[r2SCAN meta-GGA] MgGa5 (P-62m): formation energy from the elements = 0.1 eV per atom
[DFT-LDA] YZr2Rh (P4mm): formation energy from the elements = -0.4 eV per atom
[DFT-LDA] PbCdSn2Te4 (P2/m): formation energy from the elements = -0.3 eV per atom
[r2SCAN+rVV10+SOC] Li2TlPBr6 (R-3): formation energy from the elements = -1.1 eV per atom
[r2SCAN meta-GGA] Sc3GaO6 (P-3m1): formation energy from the elements = -3.2 eV per atom
[WC] Li3SbO4 (P-43n) (remark: doubtful: it includes the strain energy of another functional's geometry): formation energy from the elements = -1.7 eV per atom
[r2SCAN meta-GGA] MoTa3Nb2C3 (P3m1): formation energy from the elements = -0.6 eV per atom
[DFT-LDA] Zr3S2Se4 (R3) (remark: doubtful: it includes the strain energy of another functional's geometry): formation energy from the elements = -1.4 eV per atom
[revTPSS] ordered Mg0.5Zn0.5ThN2 (Pmm2) (remark: doubtful: it includes the strain energy of another functional's geometry): formation energy from the elements = -1.1 eV per atom
[PET-MAD-S 1.6 (machine-learned potential)] CdPb3Sn2S6 (Pm): formation energy from the elements = -0.6 eV per atom
[PET-MAD-S 1.6 (machine-learned potential)] Cd3Sn3Se5Te (P3m1): formation energy from the elements = -0.4 eV per atom
[GGA-PBEsol] Sr2CAs2ClBr (Cm): formation energy from the elements = -1.0 eV per atom